First-principles data

Formula & Case & Method & Remark & Result \\
\hline
freestanding (001)-oriented ZrO$_2$ thin film 6 cation layers thick, cut from the ferroelectric orthorhombic Pca2_1 phase & polar axis c, in-plane lattice relaxed, with areas as cut, with 1 × (OH⁻ added on the positive face and H⁺ added on the negative face) per 27 Å² cell & r2SCAN+rVV10 & not checked against measurements & ⟨d$_M$–O⟩ for μ_2-O at the positive polar surface 2.00 Å; mean Bader partial charge on oxygen atoms bridging 2 cations at the face toward which the polarization points -1.29 e; ⟨d$_M$–O⟩ for μ_4-O at the positive polar surface 2.22 Å; mean Bader partial charge on oxygen atoms bridging 4 cations at the face toward which the polarization points -1.37 e; average cation–OH bond length for 2-fold coordinated OH on the positive polar surface 2.24 Å; mean Bader charge of μ_2-OH on the face at the positive end of the polarization -0.71 e \\
freestanding (110)-oriented Hf$_{0.5}$Zr$_{0.5}$O$_2$ thin film 7 cation layers thick, cut from the ferroelectric orthorhombic Pca2_1 phase & [001] polar axis, Hf and Zr on alternating atomic planes, pristine surfaces & r2SCAN+rVV10 & not checked against measurements & mean bond length of oxygen with 2 cation neighbours on the face of higher vacuum level E$_{vac}$ 2.00 Å; average Bader charge of 2-fold cation-coordinated oxygen at the higher-vacuum-level surface -1.27 e; mean bond length of oxygen with 3 cation neighbours on the face of higher vacuum level E$_{vac}$ 2.17 Å; average Bader charge of 3-fold cation-coordinated oxygen at the higher-vacuum-level surface -1.32 e \\
unsupported (100) nanosheet comprising 6 cationic layers of antipolar Pbca-HfO$_2$ & 10.0 x 5.2 x 5.0 Å reference cell for hkl, uncovered surfaces & r2SCAN+rVV10 & not checked against measurements & average bond length d$_{avg}$ of surface O coordinated to 2 metal atoms 1.98 Å; mean Bader charge q$_B$ of μ_2-O at the surface -1.23 e; average bond length d$_{avg}$ of surface O coordinated to 4 metal atoms 2.21 Å; mean Bader charge q$_B$ of μ_4-O at the surface -1.36 e \\